DFT results

amorphous phase of In-Ga-Zn-O with 1:1:2 cation stoichiometry, O atom (bonded to 2 In and 2 Zn at 1.96 to 2.15 Å), quenched sample no. 6, free of defects by HSE06 on r2SCAN geometries (remark: such values missed their lab check; a learned potential made the glass) → ¹⁷O quadrupole coupling constant (C_Q) -1.41 MHz
ScF3(100) at its fivefold site, reaction Sc* + 3 F* + 3 HCl(g) → Sc vacancy + ScCl3(g) + 3 HF(g) at a top Sc atom (originally bonded to 5 F), 1.62 nm² cell by r2SCAN+rVV10 (remark: this method missed its lab check on which materials etch; the vacancy's form may be peculiar to r2SCAN+rVV10) → energy change of the overall reaction per etched atom 5.81 eV